DFT results

With HSE06 + spin-orbit coupling, we obtain for holes in Bi2Ti2O7 (space group Fd-3m) a thermopower at 600 K for a doping level of 1e+18 cm⁻³ of 860 μV K⁻¹, a thermopower at 600 K for a doping level of 1e+19 cm⁻³ of 661 μV K⁻¹, a thermopower at 600 K for a doping level of 1e+20 cm⁻³ of 463 μV K⁻¹ and a thermopower at 600 K for a doping level of 1e+21 cm⁻³ of 262 μV K⁻¹. With r²SCAN + spin-orbit coupling, we obtain for electrons in Ag2SnTe2S (space group Cmc21) (remark: The undoped crystal's own electrons and holes change the coefficient by 10 μV/K or more up to 10¹⁸ per cm³ at 300 K, up to 10¹⁹ at 600 K and up to 10¹⁹ at 900 K, and the second set's often at heavier doping and lower temperature too. Those values hang on the gap, and on giving electrons and holes the same relaxation time. r2SCAN usually makes a gap too narrow. HSE06 gives these bands a gap of 0.52 eV) a thermopower at 600 K for a doping level of 1e+18 cm⁻³ of -120 μV K⁻¹, a thermopower at 600 K for a doping level of 1e+19 cm⁻³ of -128 μV K⁻¹, a thermopower at 600 K for a doping level of 1e+20 cm⁻³ of -106 μV K⁻¹ and a thermopower at 600 K for a doping level of 1e+21 cm⁻³ of -62 μV K⁻¹.